Computed values

Q: What does HSE give for Cd2 Mn1 Te3 (P6₃mc, No. 186) (remark: not the ground state)?
A: The total magnetic moment per atom is 0.83 μB per atom.

Task: estimate the GGA-PBEsol result for B2 NiMn (Pm3̄m, No. 221) (+4.5% uniaxial strain along [111], other dimensions held).
Answer: total magnetic moment per atom 2.17 μB per atom

Task: estimate the HSE03 result for Al2 Fe3 Ge1 (P4/mmm, No. 123) (remark: doubtful: the cell isn't fully relaxed).
Answer: total magnetic moment per atom 1.24 μB per atom

Task: estimate the rMS-RPBEl result for Au8 Sc2 Ti1 Zr1 (I4/mmm, No. 139).
Answer: total magnetic moment per atom 0.08 μB per atom

Task: estimate the r²SCAN result for Eu1 I1 In2 O4 (P4/mmm, No. 123).
Answer: total magnetic moment per atom 0.75 μB per atom

Q: What does r²SCAN give for MnSe (Pmc21) (on the lattice of MnS)?
A: The total magnetic moment per atom is 0.00 μB per atom.

Q: What does HSE give for Bi2 Ce1 Li3 (P3̄m1, No. 164) (-1.5% biaxial strain in the (10-10) plane)?
A: The total magnetic moment per atom is 0.17 μB per atom.

Task: estimate the HSE result for gadolinium oxysulphide (P3̄m1, No. 164) (on the lattice of Er2O2S).
Answer: total magnetic moment per atom 2.80 μB per atom

Task: estimate the RS-DDH result for Cs1 Gd1 O2 (P6₃/mmc, No. 194).
Answer: total magnetic moment per atom 1.75 μB per atom

Task: estimate the BLYP+D3 result for alpha-oxygen (C2/m, No. 12).
Answer: total magnetic moment per atom 1.00 μB per atom

Q: What does r²SCAN give for Fe3 N2 (I4/mmm, No. 139) (+0.75% uniaxial strain along [100]) (remark: not the ground state)?
A: The total magnetic moment per atom is 0.00 μB per atom.

Task: estimate the r²SCAN result for Co3 Mo2 Ni1 (P6̄m2, No. 187).
Answer: total magnetic moment per atom 0.80 μB per atom